We ran HSE06 on r²SCAN geometries on an H atom (neighbours In at 1.90 Å (which has 4 O), In at 2.09 Å (5 O); nearest O at 2.54 and 2.65 Å) at an O vacancy holding two H (charge +2; as one H on metal and a hydroxyl; the missing O was bonded to 3 In and 1 Zn; nearest metals In at 2.2 Å, In at 2.4 Å, Zn at 2.5 Å, In at 3.1 Å and In at 3.2 Å) in amorphous In-Ga-Zn oxide (In:Ga:Zn = 1:3:6) (remark: such values missed their lab check, which had only other elements; a learned potential made the glass) and found that its quadrupolar coupling C_Q(²H) is 0.034 MHz and its asymmetry parameter of the nuclear quadrupole interaction is 0.68.
We ran r²SCAN with HSE06 band edges on interstitial Mn in Si2CN4 [Aea2] (remark: a lower state may be missing) and found that its ZPL for capture of a valence-band hole (initial charge state 0) is 3.18 eV, its Franck–Condon shift for hole capture at charge 0 is 1.90 eV, its average phonon energy for hole capture in charge state 0 is 75 meV, its lower bound on the Huang–Rhys factor S for hole capture in charge state 0 is 25.3, its classical barrier ΔE_b for non-radiative hole capture in the 0 charge state is 0.22 eV and its emission FWHM at 300 K for hole capture in charge state 0 is 0.94 eV.
We ran r²SCAN+rVV10 on a C atom (in C2H5S; bonded to 3 H and C) of reacted EtSH (split into C2H5S (on Al) and H (on O)) on bare (1-102) surface of α-Al2O3 (adsorbed at an areal density of 0.82/nm²) (remark: other products may be lower) and found that its shortest C–H bond length is 1.09 Å, its length of the longest carbon–hydrogen bond is 1.10 Å, its bond distance R(C–C) is 1.52 Å and its vertical position with respect to the top non-H surface atom prior to adsorption is 2.2 Å.
We ran r2SCAN on an H-decorated N dangling bond with two Si neighbours near the interface of Si3N4 on the polar surfaces of Al0.25Ga0.75N (3.3 Å into a-Si3N4 from interface 1, where Si3N4 meets the metal-polar (0001) face of Al0.25Ga0.75N) (remark: one site in one model; a lower structure may be missing; not checked against measurements) and found that its E_bind of H (isolated-atom reference, positive = stable against loss of the atom), same charge 0 with and without the atom is 4.72 eV and its energy cost of removing the bound H as a free atom with the Fermi energy at the valence band edge E_v of Al0.25Ga0.75N is 4.72 eV.
When the reaction Al(CH3)2Cl* + Ti(CH3)Cl3* → Al(CH3)2Cl2* + Ti(CH3)Cl2* on Al-terminated Al3Ti(110) is calculated with RPBE//rev-vdW-DF2 (remark: an adsorbate has partly split; further bonds break past the saddle), the transition-state energy relative to the separately adsorbed reactants is 0.88 eV.
When the (Sn_C + B_C) complex in diamond (C) (charge 0, spin 1/2, about C3v symmetry, nucleus: B with 3 C at 1.54 Å and 1 Sn at 1.94 Å, part of the defect and with the most spin) is calculated with DD-PBE0 on HSE06 geometries, the ¹¹B isotropic HFCC is 76.2 MHz, the b(¹¹B) (A∥ = a + 2b) is 30.0 MHz, the ¹¹B nuclear quadrupole coupling eQV_zz/h is 2.05 MHz and the Voronoi atomic spin population ρ is 0.354 electrons.
We ran HSE06 on r²SCAN geometries on Ni interstitial in a-Si4O5N2 (charge state q = 0, lowest-energy site per supercell, averaged over supercells) (remark: not checked against measurements; a learned potential made the glass) and found that its solution energy relative to a free nickel atom is -2.39 eV.
When the Ge-Ge bond oxidation of GeH(GeH3)2-GeH3 (germanium cluster model) by peracetic acid with HF in aqueous solution (one-step oxidation by 1 molar preassociated etchant with 3 added explicit waters) is calculated with r²SCAN-D4/SMD//B3LYP-D4 (remark: this method missed its lab check; the change with temperature is unreliable; another saddle is lower in this method; B3LYP-D4 and ωB97M-V disagree, so the saddle may be misplaced; ωB97M-V's barriers for Ge and SiGe are far above those from measured etch rates), the log10 of the Eyring rate constant per bond (s⁻¹) at 80 °C and 1 M preassociated etchant is -2.4.
We ran r²SCAN+rVV10 on an isolated Ni adatom on Au(111) under 1.5% biaxial compressive strain (remark: not checked against measurements) and found that its hopping barrier along the easiest diffusion direction is 0.132 eV.
We ran r²SCAN+rVV10 on the etch step COF2(g) → COF (on 1 P) + F (on 1 In) (COF2 breaking its C-F bond) on bare InP(110) (1.47 nm² cell) (remark: not checked against measurements; the path starts from an adduct; the saddle covers only a later part of the step) and found that its activation energy from the adsorbed state is 0.04 eV, its ΔE_TS (relative to the separated reactants) is -0.68 eV and its overall activation barrier (maximum energy increase from any state to a subsequent one) is 0.04 eV.
We ran PBEsol on InAs [No. 216] (under uniaxial strain perpendicular to (100), in-plane lattice parameters fixed) and found that its true axial stress σ_t under 18% tensile strain is 10.8 GPa, its true axial stress σ_t under 21% tensile strain is 11.9 GPa, its true axial stress σ_t under 24% tensile strain is 12.8 GPa, its true axial stress σ_t under 27% tensile strain is 13.5 GPa, its true axial stress σ_t under 30% tensile strain is 13.9 GPa and its true axial stress σ_t under 33% tensile strain is 14.2 GPa.
When an In atom (bonded to 5 O; 3.94 Å from the defect) at interstitial H (charge -1; as H on metal; nearest metals Ga at 1.6 Å, In at 2.0 Å, Ga at 2.7 Å, In at 2.7 Å and Ga at 3.3 Å) in amorphous In-Ga-O with In:Ga = 1:1 is calculated with LAK on r²SCAN geometries (remark: such values missed their lab check, which had only other elements; a learned potential made the glass; usually not the lowest form at this charge), the indium-115 quadrupolar coupling C_Q is -238 MHz.
We ran r²SCAN+rVV10 on one Br atom on free-standing graphene with a divacancy whose 4 rim atoms are replaced by N and O in turn (at the landing position) and found that its separation from the middle plane of the host sheet is 2.54 Å, its q_Bader(Br) is -0.41 e, its Br magnetic moment integrated in the PAW sphere is 0.08 Bohr magnetons, its smallest separation between the guest bromine and any carbon atom of the host sheet is 2.38 Å, its maximum displacement magnitude u_max among sheet atoms is 0.27 Å and its net magnetic moment is 1 Bohr magnetons.
We ran r2SCAN on α-In2Se3-type monolayer Ga2SeTe2 (Se-Ga-Te-Ga-Te, bottom to top) (the polar form is the one with its fourfold metal below, in a form with both metals fourfold, on its own relaxed lattice) (remark: not checked against measurements; rough, as the gap is nearly or fully closed; the gap closes away from the polar form, so it's sensitive to the k-mesh; the polar form is unstable) and found that its energy relative to the polar phase is -114.94 meV per 5-atom cell.
We ran rev-vdW-DF2 with HSE06 band edges on Zn_Al in MgAl2O4 spinel (Δμ_i = 0 for all elements, relative to the elemental phases) (remark: not checked against measurements) and found that its midgap formation energy is 4.78 eV and its equilibrium charge state for a mid-gap Fermi level is -1 e.
We ran r²SCAN on HSE06 geometries on Ge on Al's site next to interstitial H in wurtzite AlN [P63mc] (charge -1, spin 1/2, about Cs symmetry, nucleus: N with 3 Al at 1.84 Å, 2.3 Å from the atom with the most spin) (remark: this charge is never the stable one; in a test radical the isotropic part was over 25% off the all-electron value) and found that its ¹⁴N isotropic hyperfine coupling constant is 77.6 MHz and its ¹⁴N anisotropic hyperfine constant b (A∥ = a + 2b) is 7.50 MHz.